First-principles data

Crystal, Symmetry, Case, Functional, Remark, O 1s binding energy shift with respect to the corresponding site in the pristine bulk [eV], O 1s XPS chemical shift vs. the mean of all oxygen sites in the defect-free crystal [eV]
InGaZnO4, P2/m, "complex formed by a Mg-on-Zn substitution and the F interstitial, Ga and Zn ordered in rows, charge -1, atom: O with 2 Ga at 1.81 to 2.02 Å, 1 Mg at 2.06 Å, 1 Zn at 2.09 Å and 1 F at 2.37 Å, 2.1 Å from the defect", HSE06 ΔSCF on r2SCAN geometries, such values missed their lab check, -0.81, -0.75